Simulation summary

We ran LDA on Ni2Ge in P63/mmc and found that its DOS within ~0.2 eV of E_F is 0.598 states/eV per atom.

We ran r2SCAN on the cubic ScAu2In(110) surface in Fm-3m (7.1 Å film) (remark: doubtful) and found that its DOS within ~0.2 eV of E_F is 0.608 states/eV per atom.

When 2H-tantalum(IV) sulfide in P6_3/mmc is calculated with PBE, the DOS within ~0.2 eV of E_F is 0.740 states/eV per atom.

When the (100) surface of YCuAs2 in P4/nmm (3.9 Å film) is calculated with r2SCAN, the DOS within ~0.2 eV of E_F is 0.242 states/eV per atom.

When the (101) surface of ThCr2Si2-type BaCo2As2 in I4/mmm (7.6 Å film) is calculated with PBE, the DOS within ~0.2 eV of E_F is 0.571 states/eV per atom and the max. atomic spin moment m_s is 0.000 Bohr magnetons.

When the 4H-elemental silver(0001) surface (4.7 Å film) is calculated with PBE (remark: doubtful), the DOS within ~0.2 eV of E_F is 0.286 states/eV per atom.

We ran PBEsol on the hcp metallic lead(10-10) surface in P6_3/mmc (17.9 Å film) and found that its DOS within ~0.2 eV of E_F is 0.575 states/eV per atom.

We ran PBEsol on the monoclinic W3Mo2(110) surface in C2/m (12.6 Å film) and found that its DOS within ~0.2 eV of E_F is 0.736 states/eV per atom.

When Mo2N in R-3m is calculated with WC, the DOS within ~0.2 eV of E_F is 0.558 states/eV per atom and the mean Fermi velocity ⟨v_F⟩ is 4.172 10⁵ m/s.

When the tetragonal TiAuCu2(110) surface in P4/mmm (8.9 Å film) is calculated with BLYP, the DOS within ~0.2 eV of E_F is 0.859 states/eV per atom, the spin polarisation in the vicinity of the Fermi level is 16.98 % and the max. atomic spin moment m_s is 0.434 Bohr magnetons.

When a (110) film of Hf2PtCu (about 9 Å thick, with Zn for the outermost Cu) is calculated with r2SCAN, the DOS within ~0.2 eV of E_F is 0.885 states/eV per atom.

We ran PBE on the tetragonal Ru2HgSi(110) surface in P4/mmm (6.2 Å film) and found that its DOS within ~0.2 eV of E_F is 1.054 states/eV per atom.

We ran PBEsol on a slab cut parallel to the (010) plane of CoFe (about 8 Å thick ({110} on the underlying cubic axes), with Mn for the outermost Fe) and found that its DOS within ~0.2 eV of E_F is 0.955 states/eV per atom, its spin polarisation in the vicinity of the Fermi level is -33.13 % and its max. atomic spin moment m_s is 3.095 Bohr magnetons.

We ran PW91 on FeB-type hafnium monosilicide and found that its DOS within ~0.2 eV of E_F is 0.221 states/eV per atom.

When the monoclinic Co6Pd(100) surface in C2/m (11.8 Å film) is calculated with PBEsol, the DOS within ~0.2 eV of E_F is 1.163 states/eV per atom, the spin polarisation in the vicinity of the Fermi level is -77.05 % and the max. atomic spin moment m_s is 2.002 Bohr magnetons.

We ran PBEsol on the rhombohedral Ga2TeSe(11-20) surface in R-3m (5.9 Å film) (remark: doubtful) and found that its DOS within ~0.2 eV of E_F is 0.493 states/eV per atom.